gaseous Mo(C4H6)(CO), name: (butadiene)(carbonyl)molybdenum; CCSD(T)//ωB97X-D3(BJ) (remark: not checked against measurements; a ground state's spin is unsure); IP_ad: 6.73 eV; EA_ad: 0.93 eV; vertical detachment energy of the anion: 0.91 eV